Computed values

ruthenium molybdenum silicide (Ru2MoSi) (P4/mmm) by r2SCAN => shear modulus G 154 GPa, E 393 GPa, Poisson's ratio σ 0.28, mass per unit volume 10.1 g/cc, B 296 GPa, Ranganathan–Ostoja-Starzewski anisotropy index 0.20
lanthanum scandium oxide (La3ScO6) (R-3) by r2SCAN => O 2p orbital occupancy per atom 4.8, O 2p-band center vs. VBM (occupied states) -1.27 eV
MgIrPdAl intermetallic (F-43m) by r2SCAN => shortest Ir–Al distance 2.65 Å, shortest Mg–Ir distance 2.65 Å, shortest Mg–Pd distance 2.65 Å
C5H3CuN5O2 (C2/c) by r2SCAN+rVV10 shifted to the HSE06 gap => 589 nm index of refraction with vibration direction nearly normal to (001) 1.72, index of refraction for b-polarized light (589 nm) 1.74, RI at 589 nm (vibration direction 5° from a) 2.19
BaNiSn2 intermetallic (R-3m) by r2SCAN => 11 component of the elastic stiffness tensor in Voigt notation 109 GPa, 12 component of the elastic stiffness tensor in Voigt notation 35.0 GPa, 13 component of the elastic stiffness tensor in Voigt notation 37.3 GPa, 33 component of the elastic stiffness tensor in Voigt notation 75.0 GPa, 44 component of the elastic stiffness tensor in Voigt notation 37.7 GPa, 14 component of the elastic stiffness tensor in Voigt notation 18.1 GPa
Rh5Zn2Sn intermetallic (I4/mmm) by r2SCAN => shortest Rh–Zn distance 2.60 Å, nearest-neighbour spacing d(Rh–Rh) 2.73 Å, shortest Rh–Sn distance 2.73 Å
beryllium sulfide (BeS) (P42/mnm) by r2SCAN => volume 15.1 Å^3/atom
Ag3In2Sn intermetallic (Cmcm) by r2SCAN => real permittivity ε′ at 633 nm -22, imaginary permittivity ε″ at 633 nm 20